First-principles data

Compound  System  Method  Remark  ¹⁷O QCC (C_Q) [MHz]  η (EFG)
InGaZnO4 in the amorphous phase  O atom (bonded to 2 Ga and 1 Zn; 3.05 Å from the defect) at an O vacancy (charge 0; the missing O was bonded to 2 In and 2 Zn; nearest metals In at 1.7 Å, Zn at 1.8 Å, In at 2.4 Å, Ga at 3.0 Å and Zn at 3.5 Å)  r2SCAN meta-GGA  such values missed their lab check; a learned potential made the glass; includes a lasting rearrangement of the glass  4.37  0.75